DFT results

[PET-OMAD-S (machine-learned potential)] intermetallic BaAg₂Ga (space group R3̄m): elastic stiffness constant C44 = 10.52 GPa, Poisson's ratio (Voigt–Reuss–Hill average) = 0.335, isotropic aggregate V_P = 3.092 km s⁻¹, S-wave velocity of the polycrystalline material = 1.541 km s⁻¹, θ_D from elastic constants = 175.0 K
[PBEsol] zinc indium gallium germanide Zn₂In₂GaGe (space group P1), biaxial ε_∥ = -0.8%, (001) plane: N(E) within ~0.2 eV of E_F = 0.326 states/eV per atom, strain energy per atom = 0.981 meV/atom, average in-plane stress (tensile positive) = -0.954 GPa